formula; symmetry; system; theory; surface energy [J/m^2]
(11-20)-oriented hexagonal CsLuS2 surface; No. 194; 9.9 Å film; PET-OMAD-S (machine-learned potential); 0.48